orthorhombic VO in Pmmn, orthorhombic, (010) surface, on: cation, u: V 3 by r2SCAN+U with 3 eV on V → energy change upon CO adsorption on a metal or metalloid ion -0.85 eV, energy change upon H2O adsorption on a metal or metalloid ion -0.66 eV, E_ads(CO) − E_ads(H2O) on a metal or metalloid ion -0.19 eV
cubic Ba2CeRuO6 in Fm-3m, cubic, (100) surface, on: cation by r2SCAN → energy change upon CO adsorption on a metal or metalloid ion -1.29 eV, energy change upon H2O adsorption on a metal or metalloid ion -0.79 eV